First-principles data

| Compound | Symmetry | Case | Theory | Remark | Formation energy [eV] |
|---|---|---|---|---|---|
| MgZnO2 | P3m1 | neutral Mg-on-Zn antisite, 36-atom cell, from the pure elements | DFT-PBEsol | - | -2.40 |
| AlInN2 | No. 31 | neutral interstitial In (In_i), vs. pure elements, 32 atoms/cell | SevenNet-l3i5 (machine-learned potential) | - | 6.67 |
| Mg2GeSiN4 | Pc | neutral N vacancy (site 3 of 4), 32-atom cell, from the pure elements | DFT-PBE | - | 3.85 |
| Al6ZnSiN8 | No. 6 | neutral Al vacancy (VAl) (site 1 of 4), vs. pure elements, 32 atoms/cell | revPBE | doubtful: it includes the strain energy of another functional's geometry | 8.58 |
| Hf2CN | No. 166 | neutral interstitial N (N_i), vs. pure elements, 28 atoms/cell | DFT-PBEsol | - | 2.51 |
| Ti2Zr3HfN6 | No. 8 | neutral antisite Ti on the Zr sublattice (TiZr) (site 1 of 3), vs. pure elements, 36 atoms/cell | DFT-r2SCAN | doubtful: it includes the strain energy of another functional's geometry | -0.07 |
| BaPt2S3 | P41212 | neutral Pt vacancy, 24-atom cell, from the pure elements | DFT-PBE | - | 2.37 |
| CdBe3S2Te2 | No. 160 | neutral Te vacancy (VTe) (site 2 of 2), vs. pure elements, 32 atoms/cell | r²SCAN+D3(BJ) | doubtful: it includes the strain energy of another functional's geometry | 4.86 |
| Ta6C2N | No. 149 | neutral interstitial N (N_i), vs. pure elements, 27 atoms/cell | LAK | doubtful: it includes the strain energy of another functional's geometry | -0.29 |
| PtLi2Sb | No. 216 | neutral Sb vacancy (VSb), vs. pure elements, 32 atoms/cell | SevenNet-0 (machine-learned potential) | - | 0.97 |
| HfS2 | - | neutral Hf vacancy in a sheet, 36-atom cell, S-rich | DFT-PBE | - | 2.52 |
| AlB5N6 | No. 146 | neutral B vacancy (VB) (site 1 of 3), vs. pure elements, 48 atoms/cell | DFT-PBEsol | - | 7.90 |
| Bi3Te2Se | P3m1 | neutral Se-on-Bi antisite (site 6 of 6), 36-atom cell, from the pure elements | DFT (LDA) | doubtful: it includes the strain energy of another functional's geometry | -0.04 |
| alpha-lithium aluminate | No. 166 | neutral F at an interstitial site (F_i), vs. pure elements, 28 atoms/cell | SevenNet-l3i5 (machine-learned potential) | - | 1.80 |
| rock salt europium monoxide | - | neutral O vacancy (VO), oxygen-rich, 32 atoms/cell | MACE-MPA-0 (machine-learned potential) | - | 6.31 |
| hafnium nitride | No. 139 | neutral N vacancy (VN), +0.75% biaxial (001) strain, 32-atom supercell, N-rich conditions | DFT-PBE | doubtful | 2.91 |
| Ga2Al3P3As2 | Imm2 | neutral Ga-on-Al antisite (site 2 of 2), 30-atom cell, from the pure elements | DFT-PBE | - | 0.35 |
| GaInO3 | No. 161 | neutral Ga vacancy (VGa), vs. pure elements, 40 atoms/cell | SevenNet-0 (machine-learned potential) | - | 8.20 |
| wakefieldite (yttrium orthovanadate) | - | neutral Y vacancy (Vac_Y), vs. pure elements, 36 atoms/cell | DFT-r2SCAN | - | 17.04 |
| WNbSe2Te2 | No. 156 | neutral Se vacancy (VSe) (next to 3 Nb), vs. pure elements, 24 atoms/cell | rev-vdW-DF2 | - | 2.67 |
| hafnium oxide | No. 61 | neutral interstitial O (O_i), oxygen-rich, 24 atoms/cell | DFT-PBE | - | 1.38 |
| Cd2I3Cl | No. 166 | neutral Cd vacancy (VCd) (next to 2 Cl and 4 I), vs. pure elements, 24 atoms/cell | MACE-MPA-0+D3(BJ) (machine-learned potential) | - | 3.02 |
| NiSi3P4 | No. 121 | neutral interstitial P (P_i), vs. pure elements, 32 atoms/cell | DFT (LDA) | doubtful: it includes the strain energy of another functional's geometry | 2.57 |
| SnGe2Si3N8 | No. 6 | neutral antisite Si on the Ge sublattice (SiGe) (site 1 of 2), vs. pure elements, 42 atoms/cell | SevenNet-0 (machine-learned potential) | - | -2.42 |
| CuAu-I ordered GaInAs2 | No. 115 | neutral interstitial Ga (Ga_i), vs. pure elements, 32 atoms/cell | DFT-PBEsol | - | 2.10 |
| graphite (C) | P63/mmc | neutral C vacancy (site 2 of 2), 36-atom cell, from the pure elements | DFT (LDA) | doubtful: it includes the strain energy of another functional's geometry | 8.23 |
| Hg3CdTe4 | No. 25 | neutral antisite Cd on the Hg sublattice (CdHg) (site 1 of 4), vs. pure elements, 32 atoms/cell | DFT (LDA) | doubtful: it includes the strain energy of another functional's geometry | -0.44 |
| tetragonal zirconia | - | neutral O vacancy (VO), zirconium-rich, 24 atoms/cell | MACE-MPA-0 (machine-learned potential) | - | 0.51 |
| WP | P-6m2 | neutral P vacancy, 36-atom cell, W-rich | optB88-vdW | doubtful: it includes the strain energy of another functional's geometry | 1.64 |
| NaCl-type barium telluride | - | neutral Te vacancy (VTe), tellurium-rich, 32 atoms/cell | DFT (LDA) | - | 3.84 |
| ZnLi6Cl8 | No. 225 | neutral Cl vacancy (VCl) (6-fold site), vs. pure elements, 30 atoms/cell | MACE-MPA-0+D3(BJ) (machine-learned potential) | - | 3.57 |
| TaSiC2 | No. 156 | neutral H at an interstitial site (H_i), vs. pure elements, 32 atoms/cell | MACE-MPA-0 (machine-learned potential) | - | 0.29 |